Calculated properties

| Crystal | Space group | Case | Functional | Remark | Result |
|---|---|---|---|---|---|
| gaseous IrCp(NH3) | - | name: ammine(cyclopentadienyl)iridium | G0W0@ωB97X-D3(BJ)//ωB97X-D3(BJ) | not checked against measurements | vertical ionization energy from occupied level 1 (counted from the HOMO, degenerate levels as one) 5.8 eV; vertical ionization energy from occupied level 2 (counted from the HOMO, degenerate levels as one) 6.5 eV; vertical ionization energy from occupied level 3 (counted from the HOMO, degenerate levels as one) 6.6 eV; vertical ionization energy from occupied level 4 (counted from the HOMO, degenerate levels as one) 7.0 eV; vertical ionization energy from occupied level 5 (counted from the HOMO, degenerate levels as one) 7.2 eV; vertical ionization energy from occupied level 6 (counted from the HOMO, degenerate levels as one) 7.4 eV |
| an O vacancy with 2 N in place of 2 O beside it near the interface of amorphous HfO2 on monolayer MoS2 | - | 1.1 Å into the amorphous HfO2 from interface 1 | TASK | one site in one model; involves a charge at which two N have bonded as N2 or its anion; the defect moves or rebonds away from this site; includes a wider rearrangement of the stack; the same calculation in HSE06 missed its lab check | Et − EV (+6/+4, ML MoS2) 1.62 eV; Et − EV (+4/+3, ML MoS2) 1.59 eV; Et − EV (+3/0, ML MoS2) 1.53 eV |
| initially unpassivated ruthenium (10-10) surface with fluorine adsorbed to an areal density of 2.2 atoms/nm² | - | 0.92 nm^2 surface supercell | r2SCAN+rVV10 | not fully relaxed; r2SCAN+rVV10's magnetism here may be an artefact | mean net atomic charge (Bader) of added F with 2 Ru neighbours -0.66 e; mean length of the F-Ru bonds formed by added F with Ru coordination number 2 2.108 Å |
| hexagonal SiC (4H, P6₃mc) with 1.3×10²¹ Mg atoms/cm³ occupying 2.78% of the Si positions | - | neutral dopant in a periodic supercell, quasi-cubic site with 4 C neighbors, undoped r2SCAN lattice parameters, 3m site symmetry, without SOC | TASK on r2SCAN geometries | not checked against measurements; another form is close in energy, and other methods may prefer it; the valence band edge is ill-defined | shift of the lowest minority-spin VBM-derived level upon doping -0.121 eV; share of the valence-band-edge spectral weight in its lowest-energy split component (minority spin) 72 %; shift due to doping of the second-lowest minority-spin level arising from the splitting of the valence band maximum (VBM) 0.725 eV; minority-spin spectral weight carried by the second-lowest level arising from the splitting of the valence band maximum (VBM) 25 % |
| 4H-SiC | - | silver on the silicon site, 4H polytype, charge -1, spin 1, on the hexagonal site of Si, about C3v symmetry, nucleus: Ag with 4 C at 2.13 to 2.15 Å, part of the defect, 2.14 Å from the atom with the most spin | DD-PBE0 on HSE06 geometries | transition-metal guests' couplings missed their lab check; the orbital term is left out, and may be large | anisotropic ¹⁰⁷Ag hyperfine constant b (A∥ = a + 2b) 10.7 MHz |
| an N vacancy with added H and F near the interface of Al2O3 on GaN(0001) | - | 1.5 Å into the GaN from interface 1, the Ga face, (0001), of GaN against Al2O3 | TASK | one site in one model; one charge is only metastable; the same calculation in HSE06 missed its lab check | E(+1/0) − EV, with EV of GaN 3.21 eV; E(-1/-2) − EV, with EV of GaN 3.65 eV |
| FeF3 (bulk) | R-3c | etch reaction FeF3(s) + 2 Hhfac(g) → FeF(hfac)2(g) + 2 HF(g) | HSE06-D3(BJ)//r2SCAN+rVV10 | only r2SCAN+rVV10 has a lab check's verdict | ΔE_rxn per atom removed (overall reaction) 1.42 eV |
| a-GaZnO (Ga:Zn = 1:1) | - | O atom (bonded to 1 Ga and 3 Zn at 1.85 to 2.12 Å), melt-quench model no. 8, without defects | DFT-r2SCAN | such values missed their lab check; a learned potential made the glass; the sign means little, as η is near 1 | oxygen-17 quadrupolar coupling C_Q 2.55 MHz; asymmetry ηQ of the quadrupole coupling tensor 0.97 |